DFT results

According to r2SCAN meta-GGA, AuAcTe in Pnma, no. 62 (remark: the crystal is unstable) has an energy required to release solid Te of 1.19 eV per atom.